When CH<sub>3</sub>CCH(ads) → CH<sub>3</sub>CC(ads) + H(ads) on RhAl(110) with mixed Al/Rh termination is calculated with r2SCAN+rVV10//rev-vdW-DF2 (remark: not checked against measurements), the reaction energy (each species adsorbed separately) is 0.44 eV. When rutile TiO<sub>2</sub> ((001) epi layer, imposed strain = 50% of the fully clamped value on WO<sub>2</sub>, sp. gr. I-4) is calculated with LDA (remark: not checked against measurements), the computed band gap is 2.00 eV. When a N<sub>O</sub>-Va<sub>Ga</sub> pair in β-gallia (charge +3, spin 1/2, on the Ga site with 4 O at a mean 1.84 Å and the O site with 3 Ga at a mean 1.91 Å, about Cs symmetry, nucleus: Ga with 4 O at 1.83 to 1.86 Å, 5.49 Å from the atom with the most spin) is calculated with PBEsol on HSE06 geometries (remark: the isotropic part lacks core polarization), the isotropic ⁶⁹Ga hyperfine coupling a is 21.8 MHz and the axial ⁶⁹Ga hyperfine coupling b (A∥ = a + 2b) is 0.66 MHz. When C on Al's site next to a vacancy of O in alpha-Al2O3 (space group R-3c) (charge +3, C1 symmetry) is calculated with HSE06 at r2SCAN's lattice, the mean distance from C to 3 O neighbours (for the defect's C) is 1.286 Å. When the reaction PH2* → PH* + H* on Mo(110) is calculated with RPBE//rev-vdW-DF2, the activation barrier from the adsorbed reactant is 0.01 eV. When Sb_Si in the surface plane of C54-TiSi<sub>2</sub>(111) (Si termination) (lattice constants ordered a < b < c) is calculated with rev-vdW-DF2 (remark: the clean surface is partly reconstructed), the height of Sb above the clean surface's top atoms is 0.56 Å, the displacement of Sb from the lattice site is 0.68 Å, the distance from Sb to the nearest Ti is 2.79 Å, the distance from Sb to the nearest Si is 2.83 Å, the Bader charge of Sb is -0.38 e and the largest displacement of a host atom is 0.17 Å. When a C atom (bonded to 3 H and C; C-C 1.51 Å; one of 2 alike) of gaseous bis(N,N'-diisopropylacetamidinato)magnesium (Mg(iPr-amd)2) (gas phase, single molecule) is calculated with r2SCAN+rVV10, the bond length C-H is 1.09 Å. We ran ωB97X-D3(BJ) on gaseous Ta(SiH3)F4 (name: tetrafluoro(silyl)tantalum) and found that its largest F-Ta-Si angle is 114 degrees. When a surface Si atom (bonded to 3 O, and to O of the adsorbate; 1.5 Å below the adsorbate-free surface's top heavy atom) beside reacted MeSO3H (split into CH3O3S (on Si) and H (on O)) on amorphous SiO<sub>2</sub> after drying, with 1.4 free OH/nm² and exposed, strained Si centers (coverage = 0.69/nm2) is calculated with PBEsol ΔSCF on r2SCAN+rVV10 geometries (remark: its lab check passed, but had no case like this; one small patch, and a learned potential made the glass; the surface is metastable, as it has a lower form; other products may be lower), the core-level Si 2p3/2 binding energy (from the vacuum level of the adsorbate-free surface, calibrated to one measured line) is 109.10 eV and the core-level Si 2p3/2 binding-energy shift (relative to the substrate's own line) is 0.53 eV. When amorphous Al<sub>2</sub>O<sub>3</sub> with one added Sb atom (q = +1, cell-to-cell mean) is calculated with r2SCAN (remark: not checked against measurements; a learned potential made the glass; a lower path may be missing), the barrier to migrate 10 Å from its lowest site is 4.65 eV. When an interstitial H<sub>2</sub> molecule in 2:1:3 amorphous In-Ga-Zn oxide (ratio In:Ga:Zn) (sites beside voids, averaged) is calculated with HISS + transition-state theory with r2SCAN prefactors (remark: a learned potential made the glass; not checked against measurements), the log10 of the lowest-barrier hop's rate per second (charge 0, from H2 to one H on metal and a hydroxyl, at 100 °C) is 5.6, the log10 of the lowest-barrier hop's rate per second (charge 0, from H2 to one H on metal and a hydroxyl, at 250 °C) is 7.5 and the log10 of the lowest-barrier hop's rate per second (charge 0, from H2 to one H on metal and a hydroxyl, at 400 °C) is 8.5. When the gas-phase dissociation IrCp(CO)(PH3) → IrCp(CO) + PH3 is calculated with r2SCAN-D4//ωB97X-D3(BJ) (remark: not checked against measurements; a ground state's spin is unsure), the bond dissociation energy at 0 K is 2.45 eV. When the second transition state in the aqueous oxidation of the Si-Si bond of Si(OH)F-Si on an edge of a ten-atom cage cut from silicon and capped with H, as on a (100) face (a cluster model of silicon) by peracetic acid (3 further explicit waters, etchant at 1 mol/L, multistep oxidation; at this point: Si-O forms, Si-Si breaks, O-O breaks and H transfer) is calculated with B3LYP-D4/C-PCM, the Si-Si distance (bond to the leaving group) is 2.432 Å and the magnitude of the imaginary frequency is 444 cm-1. We ran r2SCAN + T-matrix and Boltzmann transport on the point defect H<sub>C</sub> in 4H-silicon carbide (4H, C k site, +1 charge state, off-center H, free-carrier scattering neglected, defect concentration 1×10²⁰ cm⁻³, directionally averaged) (remark: this method missed its lab check on dopants that give free carriers; the defect's scattering is probably a little low) and found that its lattice thermal conductivity at 200 K is 174 W/(m K), its lattice thermal conductivity at 400 K is 99.2 W/(m K) and its lattice thermal conductivity at 600 K is 74.1 W/(m K). When Nb(OEt)5 adsorbed on bare Cu(111) (coverage 0.67 per nm², intact) is calculated with vdW-DF2 (remark: the same calculation in r2SCAN+rVV10 missed its lab check; counts from the monomer, though the vapour can be largely dimers), the adsorption energy (negative if bound) is -0.77 eV. We ran r2SCAN on an In atom (bonded to 6 O; 3.92 Å from the defect) at an O vacancy holding one H (charge +1; as H on metal; the missing O was bonded to 3 In and 1 Ga; nearest metals In at 2.0 Å, Ga at 2.0 Å, In at 2.7 Å, In at 3.3 Å and Ga at 3.6 Å) in amorphous In-Ga-Zn oxide (In:Ga:Zn = 2:1:1) (remark: such values missed their lab check, which had only other elements; a learned potential made the glass) and found that its quadrupole coupling C_Q of ¹¹⁵In is 204 MHz and its field-gradient asymmetry η is 0.44. We ran ωB97M-V//ωB97X-D3(BJ) on the gas-phase dissociative ionization e⁻ + C5F10O → i-C3F7⁺ + CF3CO + 2 e⁻ (parent molecule: perfluoro(3-methyl-2-butanone)) and found that its thermochemical threshold energy at 0 K is 13.23 eV. We ran RPBE//r2SCAN+rVV10 on the reaction NH2* + HCOOH → O2CH* + NH3 (surface group's replacement) on β-Si<sub>3</sub>N<sub>4</sub>(10-10) terminated with 4.5 NH<sub>2</sub> and 4.5 NH groups per nm² (surface cell area 1.32 nm²) (remark: not checked against measurements) and found that its adsorption energy before reaction (negative if bound) is -0.28 eV, its reaction energy (from the separated reactants to the separated products) is -0.28 eV, its reaction energy (from the separated reactants to the adsorbed products, before desorption) is -0.32 eV and its desorption energy of the gaseous product is 0.04 eV. We ran HSE06 at r2SCAN's lattice on a Va<sub>Si</sub>-H<sub>i</sub> pair in sinoite (disilicon dinitride oxide) (defect charge -3, C1 point symmetry) and found that its bond length H-O (at the defect) is 0.992 Å and its distance H···N (to the nearest acceptor that the defect's H faces) is 1.916 Å. When perovskite SrTiO3 with 1 Hf for Ti in 4 formula units ((001) film at -1% biaxial strain, space group P1, pseudocubic axes a ≤ b) is calculated with LDA (remark: not checked against measurements; functionals give different space groups; for one orientation of the dopants), the lattice constant a is 3.864 Å, the lattice constant b is 3.864 Å, the lattice constant c is 3.964 Å, the volume per formula unit is 59.18 Å³ and the mean bond angle at the anions that join octahedra is 168.1 degrees. We ran ωB97M-V//ωB97X-D3(BJ) on the gas-phase dissociation HfCpF2⁻ → HfF2 + Cp⁻ (remark: not checked against measurements; the spin-orbit correction may lower a closed shell slightly too much) and found that its dissociation energy at 0 K is 2.93 eV. We ran r2SCAN on oxygen at the coincidence-lattice interface between Ru(0001) and the Si-terminated (111) face of cubic 3C-SiC (areal solute density 1/0.76 nm⁻², commensurate 4:3 surface cells, θ = 30°, ε(SiC) = 1.4%, 1.4%) (remark: not checked against measurements; an idealized interface, with no sites tried inside the SiC; includes a transfer of charge that parted faces wouldn't have) and found that its free-surface segregation energy from an interstitial site in bulk Ru (negative if bound) (solute on the SiC fracture surface) is -4.92 eV. We ran PBE0-D3(BJ) on the gas-phase reaction SnH2Cl2 → SnH2Cl + Cl and found that its bond dissociation enthalpy at 298 K is 377.0 kJ/mol and its reaction entropy at 298 K and 1 bar is 138 J/(mol K). When the complex of two titanium atoms replacing two iridium atoms in iridium (space group Fm-3m, cubic) (108-site supercell, pair separation 4.73 Å, lattice-site separation 4.72 Å, 2 common host neighbors) is calculated with r2SCAN, the change in the relaxation volume on pairing is 0.1 Å³, the largest displacement of a host atom is 0.02 Å, the Bader charge of Ti is 1.58 e, the shortest Ti-Ir distance is 2.70 Å and the displacement of Ti off the lattice site is 0.00 Å.